Relaxed structures from a DFT study of S on Sb's site at the Sb core of the 90° Shockley partial in GaSb (F-43m)

They can include metastable forms and reference structures, such as a clean host or a free molecule. Learned potentials proposed many of the starting structures, and made any amorphous part.

The defect in the dipole's cell (Ga288SSb287, charge +1), relaxed in r2SCAN:
576
Lattice="21.2393 -21.3152 0.0118 23.7565 21.3152 -0.032 0 0 17.3492" pbc="T T T"
Ga 24.587 -17.306 0.008
Sb 24.475 -14.648 0.005
Ga 26.943 -13.711 0.002
Sb 11.871 -11.124 0.011
Sb 19.423 -11.115 0.004
Sb 26.916 -11.068 0.003
Ga 21.933 -10.221 0.005
Sb 21.979 -7.558 0.01
Sb 29.435 -7.553 0.004
Ga 16.979 -6.662 0
Ga 24.486 -6.659 0.008
Ga 31.929 -6.7 0.02
Ga 9.315 -6.625 0.011
Sb 31.992 -4.057 0.043
Sb 9.225 -3.955 0.013
Sb 17.107 -3.996 -0.002
Sb 24.613 -3.999 0.015
Ga 4.165 -3.101 0.01
Ga 19.658 -3.119 0.007
Ga 27.121 -3.092 0.009
Sb 20.01 -0.469 0.008
Sb 27.425 -0.44 0.006
Ga 22.523 0.449 -0.003
Ga 1.25 0.451 0.028
Sb 22.847 3.1 0.005
Sb 30.378 3.101 0.016
Sb 15.516 3.23 0.003
Ga 17.995 4.048 0.005
Ga 25.369 4.006 0.009
Sb 33.054 6.616 0.026
Sb 18.067 6.683 0.006
Sb 25.497 6.666 0.003
Ga 35.596 7.487 -0.018
Ga 20.552 7.559 -0.002
Ga 28.016 7.553 0.008
Sb 20.58 10.208 -0.004
Sb 28.063 10.219 -0.004
Ga 15.613 11.057 0.012
Ga 23.07 11.098 -0.01
Ga 30.581 11.102 0.005
Sb 15.591 13.696 0.04
Sb 23.039 13.754 -0.018
Sb 30.562 13.774 -0.012
Ga 25.529 14.652 -0.019
Sb 25.427 17.312 -0.028
Ga 34.482 -3.245 0.142
Sb 3.787 -0.443 0.094
Ga 8.6 0.436 0.077
Ga 32.97 3.93 0.06
Ga 14.95 0.668 0.34
Sb 34.89 -0.653 0.484
Ga 12.659 0.661 1.342
Sb 37.56 -0.659 1.791
Sb 13.236 -3.868 2.004
Sb 11.869 3.153 2.028
Sb 18.353 -18.208 2.147
Sb 30.623 -11.092 2.149
Ga 13.178 -6.562 2.092
Ga 37.99 -3.255 2.13
Ga 15.863 -3.054 2.147
Ga 42.503 0.463 2.108
Ga 36.896 3.773 2.107
Ga 7.026 4.061 2.121
Ga 14.285 4.144 2.135
Sb 36.868 6.508 2.124
Ga 9.411 7.594 2.103
Ga 21.778 14.623 2.149
Sb 21.681 17.276 2.14
Ga 24.142 18.193 2.136
Sb 23.773 20.85 2.135
Ga 20.848 -17.304 2.164
Sb 20.728 -14.65 2.168
Sb 28.179 -14.614 2.153
Ga 15.629 -13.829 2.163
Ga 23.223 -13.761 2.169
Sb 15.639 -11.134 2.161
Sb 23.189 -11.103 2.17
Ga 33.127 -10.282 2.163
Ga 10.622 -10.177 2.184
Ga 18.16 -10.228 2.176
Ga 25.68 -10.202 2.174
Sb 33.119 -7.658 2.17
Sb 18.208 -7.551 2.186
Sb 10.64 -7.475 2.174
Sb 25.714 -7.549 2.176
Ga 20.735 -6.67 2.181
Ga 28.21 -6.668 2.17
Sb 5.468 -3.963 2.188
Sb 20.866 -4.004 2.193
Sb 28.306 -4.013 2.175
Ga 23.392 -3.101 2.183
Ga 30.798 -3.14 2.196
Ga 7.979 -3.023 2.225
Sb 31.034 -0.482 2.151
Sb 16.41 -0.434 2.248
Sb 23.681 -0.445 2.194
Ga 18.904 0.436 2.212
Ga 5.09 0.462 2.246
Ga 26.207 0.469 2.169
Sb 34.237 2.976 2.239
Sb 4.587 3.106 2.167
Sb 19.146 3.094 2.176
Sb 26.601 3.113 2.184
Ga 21.641 3.992 2.178
Ga 29.161 3.993 2.2
Sb 21.763 6.651 2.169
Sb 29.273 6.662 2.182
Sb 14.346 6.759 2.17
Ga 31.818 7.519 2.206
Ga 16.845 7.557 2.172
Ga 24.262 7.555 2.172
Sb 16.854 10.192 2.176
Sb 24.31 10.216 2.164
Sb 31.86 10.211 2.176
Ga 19.334 11.084 2.161
Ga 26.814 11.116 2.164
Sb 19.299 13.734 2.151
Sb 26.798 13.781 2.154
Ga 29.306 14.685 2.16
Ga 35.597 -6.812 2.253
Sb 35.559 -4.186 2.329
Sb 7.678 -0.357 2.412
Ga 33.524 0.387 2.496
Sb 12.672 -0.38 3.874
Ga 38.666 0.427 4.105
Ga 12.084 -2.981 4.226
Sb 41.24 -0.479 4.213
Ga 10.668 4.106 4.228
Sb 22.104 -18.204 4.336
Ga 24.584 -17.305 4.344
Sb 16.951 -14.668 4.329
Sb 24.463 -14.654 4.34
Ga 19.46 -13.773 4.336
Ga 26.944 -13.766 4.337
Sb 11.881 -11.135 4.34
Sb 19.436 -11.109 4.339
Sb 26.898 -11.118 4.339
Ga 14.389 -10.18 4.322
Ga 21.943 -10.222 4.34
Ga 29.382 -10.249 4.325
Sb 21.987 -7.56 4.344
Sb 29.381 -7.616 4.337
Sb 14.413 -7.482 4.3
Ga 31.882 -6.841 4.337
Ga 24.49 -6.659 4.344
Sb 31.88 -4.225 4.338
Sb 39.215 -4.065 4.321
Sb 24.614 -4.001 4.347
Ga 4.131 -3.111 4.342
Ga 27.119 -3.105 4.345
Sb 3.753 -0.452 4.342
Sb 27.377 -0.45 4.344
Ga 29.873 0.437 4.307
Ga 1.24 0.459 4.312
Sb 15.432 3.102 4.283
Sb 38.297 3.067 4.279
Sb 8.195 3.23 4.324
Ga 17.921 3.974 4.337
Ga 40.816 3.986 4.284
Sb 18.035 6.63 4.338
Sb 10.646 6.738 4.259
Sb 25.507 6.674 4.341
Ga 20.524 7.525 4.334
Ga 35.623 7.471 4.31
Ga 13.124 7.598 4.34
Ga 28.027 7.575 4.342
Sb 13.116 10.221 4.343
Sb 20.564 10.18 4.325
Sb 28.087 10.247 4.332
Ga 23.052 11.085 4.329
Ga 30.61 11.153 4.333
Sb 23.024 13.743 4.319
Sb 30.626 13.841 4.323
Ga 18.056 14.599 4.322
Ga 25.513 14.642 4.317
Sb 25.403 17.302 4.307
Ga 20.416 18.187 4.287
Ga 16.958 -6.622 4.353
Ga 9.398 -6.509 4.354
Sb 17.05 -3.946 4.368
Sb 9.423 -3.793 4.356
Ga 19.623 -3.097 4.361
Sb 19.972 -0.446 4.445
Ga 15.156 0.427 4.4
Ga 22.512 0.45 4.4
Sb 22.853 3.102 4.352
Sb 30.418 3.062 4.368
Ga 33.048 3.878 4.434
Ga 25.374 4.01 4.351
Sb 33.08 6.58 4.385
Ga 15.622 11.026 4.356
Sb 15.608 13.652 4.382
Ga 34.3 -3.294 4.501
Ga 8.788 0.663 4.682
Sb 33.804 -0.699 4.982
Ga 11.07 0.648 5.692
Sb 31.192 -0.659 6.309
Sb 37.695 -0.506 6.362
Ga 42.486 0.45 6.399
Sb 11.817 3.14 6.377
Ga 9.418 7.579 6.448
Sb 23.798 20.867 6.45
Sb 18.337 -18.213 6.497
Ga 20.835 -17.314 6.507
Sb 20.721 -14.656 6.511
Sb 28.173 -14.607 6.524
Ga 15.69 -13.761 6.501
Ga 23.218 -13.77 6.513
Sb 15.669 -11.087 6.49
Sb 23.181 -11.111 6.514
Sb 30.625 -11.098 6.493
Ga 10.63 -10.193 6.514
Ga 18.188 -10.208 6.507
Ga 25.672 -10.217 6.507
Ga 33.115 -10.247 6.524
Sb 25.7 -7.565 6.514
Sb 33.111 -7.621 6.532
Sb 10.643 -7.489 6.516
Sb 18.231 -7.542 6.506
Ga 20.755 -6.664 6.513
Ga 28.196 -6.702 6.512
Ga 13.175 -6.568 6.491
Sb 28.269 -4.057 6.519
Sb 5.44 -3.991 6.502
Sb 20.888 -4.004 6.515
Sb 13.225 -3.871 6.48
Ga 30.763 -3.26 6.498
Ga 37.965 -3.17 6.471
Ga 23.416 -3.103 6.523
Ga 7.94 -3.047 6.502
Sb 23.758 -0.453 6.542
Ga 26.27 0.472 6.541
Sb 4.576 3.12 6.506
Sb 19.116 3.087 6.516
Sb 26.613 3.119 6.518
Ga 14.302 4.006 6.469
Ga 21.624 3.983 6.512
Ga 29.164 4.003 6.509
Ga 37.02 3.961 6.498
Ga 7.03 4.071 6.519
Sb 21.752 6.647 6.508
Sb 36.94 6.633 6.486
Sb 14.323 6.658 6.492
Sb 29.277 6.67 6.508
Ga 16.817 7.512 6.506
Ga 24.254 7.545 6.505
Ga 31.816 7.543 6.522
Sb 16.848 10.151 6.517
Sb 24.303 10.207 6.498
Sb 31.859 10.225 6.502
Ga 19.329 11.053 6.491
Ga 26.806 11.104 6.496
Sb 19.306 13.701 6.475
Sb 26.783 13.768 6.486
Ga 21.772 14.634 6.48
Ga 29.289 14.662 6.482
Sb 21.668 17.294 6.462
Ga 24.138 18.205 6.469
Ga 35.604 -6.81 6.555
Sb 35.574 -4.184 6.605
Ga 15.818 -3.017 6.561
Sb 7.335 -0.429 6.609
Ga 18.673 0.443 6.606
Ga 4.852 0.457 6.55
Sb 34.501 3.041 6.6
Sb 16.071 -0.354 6.748
Ga 35.257 0.463 6.846
Sb 11.067 -0.413 8.203
Ga 38.894 0.411 8.537
Sb 14.449 -7.528 8.64
Sb 39.227 -4.111 8.606
Ga 11.728 -3.01 8.551
Sb 27.586 -0.452 8.637
Sb 41.385 -0.483 8.604
Ga 30.183 0.451 8.63
Sb 30.471 3.1 8.648
Ga 10.683 4.09 8.562
Sb 10.637 6.72 8.617
Ga 18.065 14.565 8.635
Sb 25.419 17.32 8.64
Ga 20.418 18.17 8.631
Sb 22.095 -18.208 8.683
Ga 24.576 -17.309 8.686
Sb 16.956 -14.656 8.678
Sb 24.47 -14.65 8.684
Ga 19.463 -13.761 8.684
Ga 26.939 -13.714 8.68
Sb 11.885 -11.122 8.692
Sb 19.437 -11.096 8.684
Sb 26.913 -11.07 8.68
Ga 14.403 -10.21 8.667
Ga 21.946 -10.21 8.684
Ga 29.407 -10.199 8.663
Sb 29.433 -7.553 8.681
Sb 21.99 -7.547 8.689
Ga 16.987 -6.655 8.68
Ga 24.5 -6.653 8.69
Ga 31.928 -6.691 8.7
Ga 9.316 -6.628 8.683
Sb 9.225 -3.956 8.687
Sb 17.115 -3.991 8.677
Sb 24.632 -3.99 8.696
Sb 31.987 -4.043 8.704
Ga 4.159 -3.097 8.682
Ga 19.667 -3.114 8.691
Ga 27.148 -3.093 8.696
Sb 20.026 -0.464 8.696
Ga 1.22 0.45 8.698
Ga 22.548 0.447 8.697
Sb 38.325 3.035 8.662
Sb 8.258 3.116 8.658
Sb 22.851 3.1 8.682
Sb 15.513 3.231 8.68
Ga 33.071 3.919 8.715
Ga 25.373 4.004 8.682
Ga 40.818 3.996 8.654
Ga 17.99 4.053 8.683
Sb 33.089 6.608 8.676
Sb 18.063 6.686 8.683
Sb 25.498 6.665 8.676
Ga 35.63 7.488 8.668
Ga 13.124 7.566 8.657
Ga 20.547 7.565 8.674
Ga 28.018 7.55 8.675
Sb 13.116 10.197 8.669
Sb 20.575 10.214 8.67
Sb 28.065 10.217 8.667
Ga 15.616 11.023 8.682
Ga 23.064 11.105 8.662
Ga 30.581 11.106 8.669
Sb 15.601 13.651 8.702
Sb 23.032 13.761 8.65
Sb 30.562 13.777 8.657
Ga 25.523 14.659 8.654
Ga 34.497 -3.264 8.823
Sb 3.766 -0.441 8.767
Ga 8.598 0.436 8.75
Ga 14.945 0.668 9.017
Sb 35.005 -0.678 9.239
Ga 12.655 0.661 10.018
Sb 37.649 -0.688 10.615
Sb 13.235 -3.867 10.68
Sb 11.867 3.153 10.704
Sb 28.179 -14.61 10.831
Sb 15.645 -11.131 10.845
Sb 30.623 -11.083 10.83
Ga 33.118 -10.256 10.849
Sb 10.641 -7.475 10.849
Ga 13.179 -6.561 10.769
Ga 38.019 -3.3 10.788
Ga 15.862 -3.053 10.822
Ga 26.353 0.452 10.837
Ga 42.492 0.454 10.801
Sb 4.587 3.107 10.84
Sb 26.63 3.108 10.838
Ga 36.895 3.772 10.847
Ga 29.19 3.973 10.837
Ga 7.026 4.064 10.796
Ga 14.282 4.144 10.812
Sb 36.879 6.508 10.835
Sb 21.762 6.656 10.842
Sb 29.286 6.65 10.834
Sb 14.345 6.758 10.849
Ga 31.824 7.527 10.847
Ga 9.41 7.601 10.782
Ga 24.261 7.557 10.842
Sb 24.309 10.219 10.833
Sb 31.862 10.216 10.834
Ga 19.332 11.087 10.839
Ga 26.813 11.116 10.832
Sb 19.296 13.736 10.829
Sb 26.795 13.781 10.824
Ga 21.775 14.624 10.82
Ga 29.304 14.684 10.831
Sb 21.676 17.276 10.795
Ga 24.137 18.193 10.807
Sb 23.767 20.851 10.825
Sb 18.348 -18.215 10.853
Ga 20.843 -17.305 10.856
Sb 20.729 -14.651 10.851
Ga 15.634 -13.826 10.851
Ga 23.224 -13.758 10.851
Sb 23.195 -11.099 10.85
Ga 10.625 -10.176 10.859
Ga 18.165 -10.224 10.856
Ga 25.687 -10.194 10.855
Sb 33.113 -7.626 10.864
Sb 18.216 -7.546 10.865
Sb 25.731 -7.54 10.857
Ga 35.613 -6.854 10.902
Ga 20.745 -6.664 10.861
Ga 28.228 -6.651 10.853
Sb 5.465 -3.963 10.859
Sb 20.885 -3.997 10.872
Sb 28.345 -3.995 10.863
Ga 23.418 -3.094 10.866
Ga 30.846 -3.123 10.887
Ga 7.976 -3.024 10.897
Sb 31.193 -0.478 10.884
Sb 16.407 -0.433 10.922
Sb 23.777 -0.444 10.863
Ga 18.899 0.44 10.886
Ga 5.085 0.463 10.915
Sb 34.245 3.006 10.927
Sb 19.146 3.098 10.852
Ga 21.64 3.997 10.851
Ga 16.844 7.558 10.853
Sb 16.854 10.192 10.86
Sb 35.599 -4.248 10.981
Sb 7.674 -0.357 11.084
Ga 33.667 0.402 11.235
Sb 12.669 -0.381 12.547
Ga 12.08 -2.981 12.9
Sb 41.281 -0.509 12.942
Ga 10.669 4.11 12.903
Sb 10.649 6.743 12.935
Sb 22.12 -18.203 13.015
Ga 24.597 -17.295 13.021
Sb 16.923 -14.72 13.015
Sb 24.477 -14.642 13.017
Ga 19.437 -13.799 13.018
Ga 26.958 -13.741 13.015
Sb 11.879 -11.127 13.021
Sb 19.428 -11.128 13.017
Sb 26.924 -11.087 13.017
Ga 14.386 -10.18 13.001
Ga 21.938 -10.227 13.018
Ga 29.409 -10.194 13.006
Sb 21.995 -7.562 13.021
Sb 14.413 -7.482 12.976
Sb 29.438 -7.548 13.021
Ga 24.501 -6.651 13.023
Ga 31.931 -6.691 13.032
Ga 16.957 -6.622 13.029
Ga 9.395 -6.508 13.025
Sb 39.251 -4.065 12.992
Sb 24.647 -3.991 13.029
Sb 17.052 -3.946 13.041
Sb 9.419 -3.793 13.028
Ga 4.13 -3.115 13.016
Ga 19.626 -3.095 13.031
Ga 27.161 -3.087 13.038
Sb 3.763 -0.454 13.018
Sb 27.512 -0.44 13.048
Ga 38.663 0.256 13.015
Ga 22.536 0.448 13.043
Ga 1.254 0.46 12.988
Sb 38.23 2.928 13.038
Sb 15.434 3.1 12.956
Sb 22.863 3.102 13.014
Sb 30.411 3.104 13.039
Sb 8.197 3.231 12.998
Ga 40.755 3.918 12.991
Ga 17.921 3.979 13.013
Ga 25.388 4.005 13.008
Sb 18.036 6.634 13.017
Sb 33.062 6.633 13.041
Sb 25.512 6.67 13.004
Ga 20.525 7.528 13.009
Ga 35.611 7.482 12.994
Ga 13.125 7.607 13.016
Ga 28.034 7.565 13
Sb 13.12 10.233 13.018
Sb 20.564 10.183 13.002
Sb 28.088 10.239 12.996
Ga 15.625 11.04 13.04
Ga 23.054 11.084 13.002
Ga 30.61 11.147 13.001
Sb 23.024 13.741 12.989
Sb 30.625 13.837 12.993
Ga 18.06 14.6 13.009
Ga 25.514 14.639 12.99
Sb 25.401 17.298 12.977
Ga 20.456 18.168 12.968
Sb 32.01 -4.05 13.05
Ga 34.463 -3.117 13.101
Sb 19.988 -0.445 13.103
Ga 15.152 0.427 13.072
Ga 30.055 0.458 13.078
Ga 32.993 3.958 13.08
Sb 15.609 13.667 13.065
Sb 35.098 -0.571 13.198
Ga 8.788 0.664 13.354
Ga 11.071 0.649 14.366
Sb 11.819 3.141 15.05
S 37.952 -0.715 15.113
Ga 42.542 0.435 15.087
Ga 14.304 4.006 15.142
Ga 9.429 7.599 15.121
Sb 21.685 17.274 15.146
Sb 23.839 20.86 15.136
Sb 18.355 -18.235 15.172
Ga 20.846 -17.314 15.181
Sb 20.725 -14.658 15.186
Sb 28.185 -14.595 15.197
Ga 15.631 -13.824 15.175
Ga 23.222 -13.762 15.187
Sb 15.642 -11.133 15.163
Sb 23.192 -11.101 15.188
Sb 30.645 -11.072 15.165
Ga 10.621 -10.183 15.189
Ga 18.163 -10.235 15.18
Ga 25.685 -10.193 15.181
Ga 33.133 -10.203 15.192
Sb 18.219 -7.563 15.178
Sb 33.15 -7.566 15.201
Sb 10.638 -7.482 15.191
Sb 25.729 -7.536 15.191
Ga 20.744 -6.675 15.184
Ga 35.641 -6.711 15.234
Ga 13.172 -6.566 15.164
Ga 28.229 -6.643 15.19
Sb 5.44 -3.996 15.176
Sb 20.882 -4.012 15.183
Sb 28.354 -3.987 15.208
Sb 13.223 -3.87 15.152
Ga 23.41 -3.107 15.188
Ga 30.86 -3.102 15.217
Ga 38.08 -3.1 15.16
Ga 7.939 -3.049 15.176
Ga 15.816 -3.017 15.231
Sb 23.748 -0.456 15.195
Ga 4.862 0.461 15.223
Ga 26.256 0.472 15.182
Sb 4.59 3.125 15.18
Sb 19.122 3.085 15.186
Sb 26.602 3.12 15.189
Ga 36.856 3.833 15.175
Ga 21.632 3.981 15.179
Ga 29.146 4.016 15.192
Ga 7.041 4.081 15.193
Sb 36.868 6.544 15.164
Sb 21.757 6.645 15.178
Sb 14.327 6.657 15.162
Sb 29.266 6.68 15.183
Ga 16.817 7.521 15.186
Ga 24.261 7.541 15.174
Ga 31.803 7.551 15.202
Sb 16.847 10.163 15.201
Sb 24.306 10.204 15.169
Sb 31.853 10.231 15.18
Ga 19.331 11.055 15.171
Ga 26.811 11.097 15.167
Sb 19.309 13.702 15.159
Sb 26.785 13.761 15.158
Ga 21.782 14.62 15.16
Ga 29.291 14.656 15.157
Ga 24.15 18.196 15.15
Sb 35.637 -4.069 15.264
Sb 31.298 -0.47 15.259
Sb 7.341 -0.43 15.283
Ga 18.675 0.442 15.264
Sb 34.249 3.006 15.261
Sb 16.072 -0.354 15.415
Ga 33.925 0.336 15.364
Sb 11.069 -0.412 16.878
Ga 38.877 0.278 17.055
Ga 11.728 -3.009 17.225
Ga 10.686 4.092 17.235
Sb 16.93 -14.696 17.343
Ga 14.392 -10.219 17.334
Ga 29.409 -10.198 17.333
Sb 14.443 -7.535 17.31
Sb 39.246 -4.092 17.32
Sb 41.402 -0.503 17.261
Ga 29.945 0.465 17.308
Sb 38.284 2.926 17.256
Sb 8.262 3.117 17.332
Ga 40.777 3.948 17.297
Sb 10.642 6.723 17.287
Ga 13.129 7.567 17.324
Sb 13.124 10.199 17.329
Ga 18.064 14.577 17.315
Ga 20.448 18.158 17.319
Sb 22.111 -18.209 17.353
Ga 19.441 -13.784 17.352
